At the PBEsol level, orthorhombic MoNbV2O8 (space group Cmmm) (+0.8% strain applied along the [001] axis) shows a lattice constant a of 6.568 Å, a lattice constant b of 6.695 Å, a lattice constant c of 5.750 Å, a density of 5.499 g/cm³, a mean distance to the nearest neighbour of 1.944 Å and a shortest distance from V to its first shell of neighbours of 1.933 Å.

At the r2SCAN+D3(BJ) level, hexagonal ReMoW2S8 (space group P-6m2) shows a lattice constant a of 3.180 Å, a lattice constant c of 24.54 Å, a density of 7.003 g/cm³, a mean distance to the nearest neighbour of 2.400 Å, a shortest distance from W to its first shell of neighbours of 2.408 Å and a longest distance from W to its first shell of neighbours of 2.408 Å.

At the PBEsol level, monoclinic ZnMgO2 (space group C2/m) (-1% strain applied along the [001] axis) shows a lattice constant a of 9.980 Å, a lattice constant b of 3.013 Å, a lattice constant c of 5.135 Å, a density of 5.316 g/cm³, a mean distance to the nearest neighbour of 2.101 Å and a shortest distance from Zn to its first shell of neighbours of 2.110 Å.

At the PBE level, monoclinic NiCo3SiGe (space group Pm) shows a lattice constant a of 4.998 Å, a lattice constant b of 3.754 Å, a lattice constant c of 7.182 Å, a density of 8.287 g/cm³, a mean distance to the nearest neighbour of 2.344 Å and a β of the conventional cell of 90.68 °.

At the PBE level, rhombohedral W2VN3 (space group R32) shows a lattice constant a of 4.921 Å, a lattice constant c of 8.425 Å, a density of 12.99 g/cm³ and a mean distance to the nearest neighbour of 2.146 Å.

At the PBEsol level, AuCuSn2 (space group P-6m2) shows a lattice constant a of 4.231 Å, a lattice constant c of 10.51 Å, a density of 10.15 g/cm³, a mean distance to the nearest neighbour of 2.637 Å, a shortest distance from Au to its first shell of neighbours of 2.615 Å and a longest distance from Au to its first shell of neighbours of 2.841 Å.

According to PBEsol, tetragonal ZnCd2Pt (space group P4/mmm) (-1% strain applied along the [001] axis) has a lattice constant a of 3.500 Å, a lattice constant c of 5.604 Å, a density of 11.74 g/cm³, a mean distance to the nearest neighbour of 2.789 Å, a shortest distance from Pt to its first shell of neighbours of 2.802 Å and a longest distance from Pt to its first shell of neighbours of 2.838 Å.

According to PBE, monoclinic RuHfSr2O6 (space group C2/m) (-2% equibiaxial strain in (001)) has a lattice constant a of 9.668 Å, a lattice constant b of 5.584 Å, a lattice constant c of 5.776 Å, a density of 7.113 g/cm³, a mean distance to the nearest neighbour of 2.115 Å and a shortest distance from Sr to its first shell of neighbours of 2.578 Å.